cubic CoSi₂ (Fm3̄m), antimony atoms randomly occupying silicon lattice sites, concentration 18% on the silicon sublattice, 12.1 per 100 sites overall; DFT (PBEsol); shortest Sb–Sb distance: 2.81 Å; d_min(Sb–Co): 2.37 Å; d_min(Sb–Si): 2.66 Å; shortest Co–Co distance: 3.49 Å; d_min(Co–Si): 2.18 Å; shortest Si–Si distance: 2.51 Å